Tl3Y3HfS8 [R-3m] / r²SCAN+rVV10 / conduction-band effective mass parallel to the ab plane 0.45 m0 / conduction-band effective mass along c 3.6 m0
RbSrVS4 [P2_1/m] / r²SCAN+rVV10 / electron m* (∥ b) 1.0 m0 / me* (19° from [100]) 2.7 m0 / effective electron mass at 19° to the ab-plane normal 4.2 m0